First-principles data

| Formula | Space group | System | Functional | Remark | Result |
|---|---|---|---|---|---|
| Ti2AlC | P63/mmc | Cl trapped at a vacancy of Al, Cl next to 6 Ti and 6 Al, including the vacancy's formation, Cl taken from Cl2 gas, removed Al referred to the pure element | RPBE on rescaled r2SCAN geometries | not checked against measurements | solution energy without ZPE correction 0.49 eV; ΔE$_{sol}$ (with r2SCAN ZPE correction) 0.51 eV |
| NbAl3 | I4/mmm | Mo on Al's site, the lowest of the inequivalent sites, rich limits set by the pure elements or spontaneous vacancies, ignoring other compounds | optB86b-vdW on r2SCAN geometries | not checked against measurements | defect formation energy of dissolved Mo, Nb-rich chemical potentials, bulk Mo reference 1.47 eV; defect formation energy of dissolved Mo, Al-rich chemical potentials, bulk Mo reference 2.03 eV |
| Mo3Si | Pm-3n | V on Si's site, rich limits set by the pure elements or spontaneous vacancies, ignoring other compounds | optB86b-vdW on r2SCAN geometries | not checked against measurements | defect formation energy of dissolved V, Mo-rich chemical potentials, bulk V reference 0.22 eV; defect formation energy of dissolved V, Si-rich chemical potentials, bulk V reference 1.44 eV |
| Pd$_{2}$Si | #189 | interstitial nickel (Ni$_{i}$) | r²SCAN | not checked against measurements; it pushes an atom of Pd off its site | solution energy of Ni relative to bulk Ni 0.44 eV |
| additional iridium atom in the amorphous InGaZnO$_{4}$ matrix | - | -1 charge state, Fermi level at the middle of the gap, averaged over supercells using the most stable site in each | r2SCAN+rVV10 on r2SCAN geometries | not checked against measurements; a learned potential made the glass; charge or spin leaves the guest in some cells | solution energy referenced to bulk Ir 3.44 eV; solution energy relative to an isolated Ir atom -4.14 eV |
| amorphous Na2Si2O5 | - | one H2 molecule, at one cell's lowest site, centred 2.57 Å from the nearest atom of the undisturbed glass, closest contact H to Na 2.51 Å | r2SCAN on r2SCAN+rVV10 geometries | not checked against measurements; a learned potential made the glass | solution energy E$_{sol}$ (gas-phase reference, negative = bound) -0.10 eV |
| TaN | #187 | cadmium atom occupying a nitrogen lattice site (Cd$_{N}$) | optB86b-vdW on r2SCAN geometries | not checked against measurements; a structure wasn't relaxed in its final electronic state; may not be converged with the cell's size | dissolution energy of Cd with bulk Cd and N$_{2}$ as reference states 13.49 eV |
| W$_{2}$C | #162 | osmium atom occupying a tungsten lattice site (Os$_{W}$) | PBEsol on r2SCAN geometries | not checked against measurements | solution energy of Os relative to bulk Os and bulk W 1.19 eV |
| Ni$_{2}$Al$_{3}$ | #164 | sodium atom occupying a nickel lattice site (Na$_{Ni}$), Δμ$_{i}$ ≤ 0 and vacancy E$_{f}$ ≥ 0 as the only bounds on the rich limits, no limits from other compounds | PBEsol on r2SCAN geometries | not checked against measurements | defect formation energy of dissolved Na, Ni-rich chemical potentials, bulk Na reference 4.12 eV; defect formation energy of dissolved Na, Al-rich chemical potentials, bulk Na reference 2.57 eV |
| MgAl$_{2}$O$_{4}$ (amorphous) | - | one Kr atom, min.-energy site, 1 cell, d(center–nearest atom) = 2.31 Å in pristine glass, min. contact d(Kr···Mg) = 2.60 Å | r2SCAN+rVV10 | not checked against measurements; a learned potential made the glass; bonds of the glass change | solution energy E$_{sol}$ (gas-phase reference, negative = bound) 1.16 eV; zero-point energy (ZPE) contribution to the energy of solution 0.02 eV |
| NbC | #225 | gold atom occupying a carbon lattice site (Au$_{C}$) | r²SCAN | not checked against measurements | dissolution energy of Au with bulk Au and diamond as reference states 4.32 eV |
| an extra Ir atom in amorphous GeSe2 | - | charge -1, Fermi level at mid-gap, mean over cells' lowest sites | PBEsol on r2SCAN geometries | not checked against measurements; a learned potential made the glass; the guest binds to a flaw of the glass in some cells | solution energy referenced to bulk Ir -0.40 eV; solution energy relative to an isolated Ir atom -8.78 eV |
| Nb$_{4}$N$_{3}$ | #139 | silicon atom occupying a niobium lattice site (Si$_{Nb}$), lowest-energy inequivalent site | r²SCAN | not checked against measurements | solution energy of Si relative to bulk Si and bulk Nb 3.12 eV |
| Ti$_{2}$N | #136 | bismuth atom occupying a titanium lattice site (Bi$_{Ti}$), Δμ$_{i}$ ≤ 0 and vacancy E$_{f}$ ≥ 0 as the only bounds on the rich limits, no limits from other compounds | PBEsol on r2SCAN geometries | not checked against measurements | defect formation energy of dissolved Bi, Ti-rich chemical potentials, bulk Bi reference 5.36 eV; defect formation energy of dissolved Bi, N-rich chemical potentials, bulk Bi reference 3.15 eV |
| one extra Y atom in organosilicate glass (SiCOH) with a 1:1 methyl:Si ratio | - | +1 charge state, Fermi level at the middle of the gap, averaged over supercells using the most stable site in each | HSE06 on r2SCAN geometries | not checked against measurements; the glass is a bond-switching model | solution energy relative to an isolated Y atom -4.65 eV |
| additional ruthenium atom in the amorphous La$_{2}$Hf$_{2}$O$_{7}$ matrix | - | +1 charge state, Fermi level at the middle of the gap, averaged over supercells using the most stable site in each | HSE06 on r2SCAN geometries | not checked against measurements; a learned potential made the glass; the glass settled further in some cells | solution energy relative to an isolated Ru atom -3.16 eV |
| RuSi | #221 | interstitial cadmium (Cd$_{i}$) | optB86b-vdW on r2SCAN geometries | not checked against measurements; it pushes an atom of Si off its site | solution energy of Cd relative to bulk Cd 7.54 eV |
| WO$_{3}$ (amorphous) | - | one Ar atom, min.-energy site, 1 cell, d(center–nearest atom) = 3.17 Å in pristine glass, min. contact d(Ar···O) = 3.24 Å | PBE0-D3(BJ) on r2SCAN+rVV10 geometries | not checked against measurements; a learned potential made the glass; its cells are open ones, with large voids | solution energy E$_{sol}$ (gas-phase reference, negative = bound) -0.26 eV |
| Ag | #225 | vacancy-trapped nitrogen, N coordinated by 5 Ag, vacancy formation energy included, N referenced to gas-phase N$_{2}$ | r²SCAN | not checked against measurements; a site further from the vacancy may bind it more | solution energy without ZPE correction 3.89 eV; dissolution energy including zero-point vibrational energy 3.88 eV |
| Ti$_{2}$CN | #141 | interstitial fluorine (F$_{i}$), most stable site, F takes a site of N and pushes that atom out, F next to 6 Ti and 2 C and 1 N, one N atom moved from its own site to a site of C, host C displaced off the lattice sites, F taken from HF with release of H2 | r2SCAN+rVV10 on rescaled r2SCAN geometries | not checked against measurements; the lowest interstitial has a host atom off its site, which may take a high barrier to reach; in the undisturbed crystal it would dissolve less, bind to vacancies much more strongly and perhaps move faster | solution energy without ZPE correction 3.89 eV; ΔE$_{sol}$ (with r2SCAN ZPE correction) 3.84 eV |
| additional iron atom in the amorphous Al$_{2}$O$_{3}$ matrix | - | +2 charge state, Fermi level at the middle of the gap, averaged over supercells using the most stable site in each | HSE06 on r2SCAN geometries | not checked against measurements; a learned potential made the glass; the glass settled further in some cells | solution energy relative to an isolated Fe atom -3.70 eV |
| MoP | #187 | interstitial iron (Fe$_{i}$) | PBEsol on r2SCAN geometries | not checked against measurements | solution energy of Fe relative to bulk Fe 2.97 eV |
| an extra Ir atom in densified amorphous SiO2 | - | charge 0, mean over cells' lowest sites | HSE06 on r2SCAN geometries | not checked against measurements; the glass is a bond-switching model | solution energy relative to an isolated Ir atom -1.74 eV |
| additional molybdenum atom in the amorphous Ta$_{3}$N$_{5}$ matrix | - | +4 charge state, Fermi level at the middle of the gap, averaged over supercells using the most stable site in each | r2SCAN+rVV10 on r2SCAN geometries | not checked against measurements; a learned potential made the glass | solution energy referenced to bulk Mo -2.41 eV; solution energy relative to an isolated Mo atom -8.39 eV |
| amorphous Sc2O3 | - | one triplet O2 molecule, at one cell's lowest site, centred 2.02 Å from the nearest atom of the undisturbed glass, closest contact O to O 2.40 Å | r2SCAN on r2SCAN+rVV10 geometries | not checked against measurements; a learned potential made the glass; bonds of the glass change; the search can miss sites where the gas takes an electron or reacts | solution energy E$_{sol}$ (gas-phase reference, negative = bound) 0.97 eV |
| V2N | P-31m | interstitial Ag | RPBE on r2SCAN geometries | not checked against measurements | solution energy of Ag relative to bulk Ag 6.72 eV |
| Ni3Si | Pm-3m | I trapped at a vacancy of Ni, I next to 11 Ni and 1 Si, one Si atom moved from its own site to a site of Ni, including the vacancy's formation, I taken from I2 gas, removed Ni referred to the pure element | r²SCAN | not checked against measurements | solution energy without ZPE correction 5.07 eV; dissolution energy including zero-point vibrational energy 5.10 eV |
| TiSi$_{2}$ | #63 | interstitial magnesium (Mg$_{i}$) | RPBE on r2SCAN geometries | not checked against measurements; it pushes an atom of Si off its site | solution energy of Mg relative to bulk Mg 4.63 eV |
| VN | #187 | interstitial cadmium (Cd$_{i}$) | optB86b-vdW on r2SCAN geometries | not checked against measurements; a structure wasn't relaxed in its final electronic state; it pushes an atom of V off its site | solution energy of Cd relative to bulk Cd 15.56 eV |
| V$_{2}$AlC | #194 | interstitial beryllium (Be$_{i}$) | PBEsol on r2SCAN geometries | not checked against measurements | solution energy of Be relative to bulk Be 1.92 eV |
| HfB$_{2}$ | #191 | silver atom occupying a hafnium lattice site (Ag$_{Hf}$) | optB86b-vdW on r2SCAN geometries | not checked against measurements; may not be converged with the cell's size | solution energy of Ag relative to bulk Ag and bulk Hf 5.88 eV |
| Y$_{2}$O$_{3}$ (amorphous) | - | one triplet O2 molecule, energetically preferred site in one glass model, centered 2.32 Å from the nearest atom of the unperturbed network, closest approach O–O at 2.40 Å | r2SCAN+rVV10 | not checked against measurements; a learned potential made the glass; bonds of the glass change; the search can miss sites where the gas takes an electron or reacts; the gas is partly an ion, which semilocal DFT favours; some of the gas's spin passes to the glass | solution energy E$_{sol}$ (gas-phase reference, negative = bound) 0.57 eV; zero-point energy (ZPE) contribution to the energy of solution 0.04 eV |